Q: What does PBE0-D3(BJ)//ωB97X-D3(BJ) give for SbCl3·THF(g) → SbCl2·THF(g) + Cl(g) (thf: tetrahydrofuran) (remark: not checked against measurements)?
A: The bond dissociation energy at 0 K is 3.42 eV.

Q: What does PBE0-D3(BJ)//ωB97X-D3(BJ) give for the gas-phase dissociation VPhCl3 → VPhCl2 + Cl (remark: not checked against measurements)?
A: The bond dissociation energy at 0 K is 3.36 eV.